Calculations on orthorhombic YZrS3 (Pnma, #62) with DFT-HSE06 yield a largest unsigned sphere-projected magnetic moment among zirconium sites of 0.35 μB.
Calculations on Al5S8 (F-43m) with DFT-HSE06 yield a largest unsigned sphere-projected magnetic moment among sulfur sites of 0.16 μB.